Simulation summary

When a surface O atom (bonded to H, and to P of the adsorbate; donating an H bond to O; 2.2 Å above the adsorbate-free surface's top heavy atom) beside reacted PF5 (split into F4HOP (with OH from the slab, with no bond to the surface) and F (on Al)) on hydroxylated α-Al2O3(0001), with 15.3 bridging OH per nm² (coverage 0.73 per nm²) is calculated with HSE06 ΔSCF on r2SCAN+rVV10 geometries (remark: its lab check passed, but had no case like this; other products may be lower), the O 1s BE (vs. E_vac of the adsorbate-free surface, one-point calibration to experiment) is 537.82 eV and the O 1s core-level shift with respect to the substrate line is 3.67 eV.
We ran LAK on r2SCAN geometries on an O atom (bonded to 1 Ga and 2 Zn; 3.23 Å from the defect) at an O vacancy (charge 0; the missing O was bonded to 1 In, 1 Ga and 1 Zn; nearest metals Ga at 1.5 Å, In at 1.9 Å, Zn at 2.5 Å, Ga at 3.4 Å and Zn at 3.5 Å) in a-InGaZnO (In:Ga:Zn = 2:1:1) (remark: such values missed their lab check; a learned potential made the glass) and found that its nuclear quadrupole coupling constant C_Q of ¹⁷O is 4.04 MHz.
When the reaction benzotriazole → C6H4N3* + H* (by C-H scission) on clean W(110) (1.13 nm² cell, gas at 10 Pa) is calculated with transition-state theory on rev-vdW-DF2//r2SCAN+rVV10 (remark: this method missed its lab check on sticking probabilities; assumes that the H is carried off; with estimated vibrations), the lg(r_net / s⁻¹) per site, competing pathways excluded, T = 150 °C is 4.4, the lg(r_net / s⁻¹) per site, competing pathways excluded, T = 250 °C is 4.3, the lg(r_net / s⁻¹) per site, competing pathways excluded, T = 350 °C is 4.3 and the lg(r_net / s⁻¹) per site, competing pathways excluded, T = 450 °C is 4.3.
We ran harmonic transition-state theory on r2SCAN+rVV10//rev-vdW-DF2 on the reaction N2H4* + Br* → NH2NH* + HBr* on the Mo(110) surface (remark: the same calculation in rev-vdW-DF2 missed its lab check on barriers; only an estimate, as no saddle converged) and found that its lg(kf/s⁻¹) at 200 °C, site-normalised, unit coverages is -6.5, its lg(kf/s⁻¹) at 300 °C, site-normalised, unit coverages is -3.0, its lg(kf/s⁻¹) at 400 °C, site-normalised, unit coverages is -0.5 and its log10 kb (s⁻¹ per site, unit coverages) at 300 °C is 8.1.
When a Ga dangling bond with two As and one O back-bond near the Al2O3/Ga-terminated GaAs(001) interface (0.8 Å into the GaAs from interface 1, the upper cation-terminated (001) face of GaAs against Al2O3, total charge +1, reaction: Ga-H → bare Ga + H in a nearby bond) is calculated with HISS (remark: one path at one site in one model; the bonds that change differ from those named; the products have a lower arrangement; not checked against measurements), the energy of the final state relative to the neutral passivated site alone and a hole at the valence edge of GaAs is 1.02 eV.
We ran DFT (r2SCAN) on a Zn atom (neighbours O at 1.91, 2.10, 2.13, 2.16 and 2.18 Å; nearest metal Ga at 2.81 Å; 2.59 Å from the defect) at interstitial H (charge 0; as H on metal; nearest metals Zn at 2.0 Å, Ga at 2.3 Å, Ga at 2.5 Å, Zn at 2.6 Å and Zn at 2.7 Å) in amorphous InGaZnO4 (remark: a learned potential made the glass; the structure isn't a minimum in HSE06; the isotropic part lacks core polarization; this form is never the stable one in HSE06) and found that its zinc-67 isotropic hyperfine constant is -10.0 MHz, its smallest-magnitude principal component of the zinc-67 hyperfine interaction is -9.3 MHz, its principal value of A(⁶⁷Zn) with the second-largest magnitude is -9.9 MHz and its ⁶⁷Zn hyperfine principal value (largest in magnitude) is -10.7 MHz.
When the aqueous cleavage of the Al-N bond of [Al(OH)3-NH2]⁻ (a cluster model of AlN in an alkali) by HF with H3O⁺ (3 further explicit waters, etchant at 1 mol/L, its parts already together, a path on which the metal first binds the new group) is calculated with r2SCAN-D4/SMD//B3LYP-D4 (remark: this method missed its lab check; the change with temperature is unreliable; the metal has fewer neighbors than in many solids, so may react far more easily than its film; the metal may hold too few waters; ωB97M-V's barriers on metals are below measured ones), the log10(k_Eyring/s⁻¹) per bond at 80 °C with 1 mol/L pre-associated etchant is 8.8.
When Mg diffusion by exchange with a vacancy in cubic RuAl (space group No. 221) (on Ru's site, paired with a vacancy of Ru) is calculated with DFT (r2SCAN) (remark: this method missed its lab check; an upper bound), the activation energy of diffusion at a fixed vacancy concentration is 2.05 eV.